| formula | system | method | remark | Pt 4f7/2 BE (vs. EF, one-point calibration to experiment) [eV] | Pt 4f7/2 CLS relative to the substrate component [eV] | initial-state component of the Pt 4f7/2 binding energy shift with respect to the substrate line [eV] | ΔBE_final(Pt 4f7/2) vs. substrate peak [eV] |
|---|---|---|---|---|---|---|---|
| uncovered (111) face of platinum | surface Pt atom (bonded to 9 Pt, and to Co of the adsorbate; level with the adsorbate-free surface's top heavy atom) beside the adsorbed product of the step CoCp(CO)2 → Co(C5H5)(CO)* + CO*, coverage 0.94 per nm² | r2SCAN ΔSCF on r2SCAN+rVV10 geometries | its lab check passed, but had no case like this; not fully relaxed in its magnetic state; the product may have lower forms | 71.10 | 0.04 | -0.09 | 0.13 |